Simulation summary

crystal, symmetry, case, functional, volume occupied by a single inserted F atom [Å3], change in total magnetic moment of the cell on adding one F atom [μ_B]
Nb₂Ba₄O₉, P6₃/m, Fᵢ, DFT-r2SCAN, -12.5, 1
rock-salt cadmium sulfide, Fm-3m, Fᵢ, DFT-r2SCAN, 18.6, 0.00
D03-ordered CoFe₃, -, Fᵢ, DFT-r2SCAN, 15.5, 1.76
Hg₃MgTe₄, P-43m, Fᵢ, r²SCAN+rVV10, -4.3, 0.00